wurtzite AlN (P63mc), B on Al's site next to Ga on Al's site, charge 0, Cs symmetry, local vibrational mode: the only one, mainly a stretch of N-B, in a phonon gap; r2SCAN meta-GGA (remark: its lab check passed, but had no case like this); ω_harm: 594 1/cm; ω_harm (defect B: ¹¹B → ¹⁰B): 600 1/cm
partially F-exchanged Cl–Si(100)-(2×1), one Cl per dimer atom before 3.4 exchanges of Cl for F per nm², one impact of a neutral 25 eV Ar atom, incident along the normal, aimed at a point 0.1 Å from the highest Si atom, on a line that passes 0.58 Å from F 1.5 Å above the top and 0.10 Å from Si at the top, slab at 0 K, depths below the host's highest atom, negative above it; r²SCAN molecular dynamics (remark: one trajectory, not a mean); depth z of the projectile 1.2 fs into the simulation: -4.70 angstrom; depth z of the projectile 7.1 fs into the simulation: -4.05 angstrom; depth z of the projectile 13.1 fs into the simulation: -3.40 angstrom; depth z of the projectile 19.7 fs into the simulation: -2.77 angstrom; depth z of the projectile 21.3 fs into the simulation: -2.65 angstrom; depth z of the projectile 30.3 fs into the simulation: -2.16 angstrom
zircon-type hafnium silicate, Be substituting for Si, in the growth that favours it most, with chemical potentials relative to the elements of -4.85 eV for Be and -7.1 eV for Si; r²SCAN with HSE06 band edges (remark: not checked against measurements); energy of formation for net charge -2 with the electron chemical potential at the VBM: 7.13 eV; defect formation energy with E_F halfway between the VBM and CBM: -0.11 eV
germanium (No. 227), N on an interstitial site at the Shockley partial with a 90° angle between Burgers vector and dislocation line, Burgers vector 1/6⟨112⟩, line along ⟨110⟩, glide plane (111), core structure: glide set, with the double-period reconstruction, one defect per 16.1 Å of line; HSE06 on r²SCAN geometries (remark: not checked against measurements; an electronic state is unsure); thermodynamically stable defect charge state at the core, midgap Fermi level: -1 e; thermodynamically stable defect charge state in bulk, midgap Fermi level: -1 e; ε(0/-1) − E_VBM,bulk at the core: 0.07 eV; bulk defect level (+1/-1) above E_v: 0.34 eV
Rh(EtCp)(cod) adsorbed on Rh(111) precovered with 5.7 NH per nm², 1.57 nm² cell, cod: 1,5-cyclooctadiene; optB88-vdW//rev-vdW-DF2 (remark: the same calculation in rev-vdW-DF2 missed its lab check on clean surfaces; it binds differently on the clean surface); shift in adsorption energy vs. the clean surface (positive if weaker): 0.38 eV
Ir_4 cluster on α-cristobalite SiO2(101) (2.4 OSiMe3/nm², 2.4 OH/nm²), unreacted with the surface; HSE06+D3(BJ)//r²SCAN+rVV10 (remark: the same calculation in r2SCAN+rVV10 missed its lab check; may include a change of the surface itself; an atom lies within the surface; rests on an intact structure that is metastable against reacting with the surface; the flat form isn't level); energy change on going from the flat-lying to the heaped or upright form: 0.05 eV
cleavage of the Al–P bond by HF in water for the AlCl2(H2O)-PH2 cluster model of AlP, 3 further explicit waters, etchant at 1 mol/L, a path on which the metal first binds the new group; ωB97M-V/SMD//B3LYP-D4 (remark: this method missed its lab check; in ωB97M-V/SMD it lies below a neighboring minimum, so is no barrier from that side; includes the metal's uptake of water; the metal may hold too few waters); free energy of the third transition state (Al-P bond breaking) with respect to the isolated reactants at 25 °C: -105.1 kJ mol⁻¹
β-Si3N4 (10-10) surface without adsorbates, surface Si atom (bonded to 4 N; 0.6 Å below the adsorbate-free surface's top heavy atom) beside intact adsorbed aniline, coverage 0.76 per nm²; r²SCAN ΔSCF on r²SCAN+rVV10 geometries (remark: its lab check passed, but had no case like this; at best metastable, as a reacted form is lower; a bond of the surface opens); Si 2p3/2 core ionization energy (relative to the vacuum level of the surface with no adsorbate, calibrated using one experimental peak): 108.40 eV; ΔE_B(Si 2p3/2) relative to the substrate line: 1.01 eV; initial-state Si 2p3/2 chemical shift referenced to the substrate signal: 1.12 eV; Si 2p3/2 core-level shift from the substrate line (final-state part only): -0.11 eV